DFT results

| Formula | Symmetry | System | Theory | Result |
|---|---|---|---|---|
| Sb4S3Se2Te | No. 156 | +1.5% axial strain in the [1-100] direction | MACE-MPA-0+D3(BJ) (machine-learned potential) | elastic strain energy 0.689 meV/atom; uniaxial stress σ (positive in tension) 0.554 GPa |
| Ag3PSe4 | Pmn21 | +3% biaxial strain in the (001) plane | DFT-r2SCAN | cell parameter a 8.191 Å; unit-cell parameter b 7.557 Å; lattice constant c 6.501 Å; ρ 5.533 g/cm³; mean nearest-neighbour distance 2.391 Å; minimum first-shell distance around Se 2.223 Å |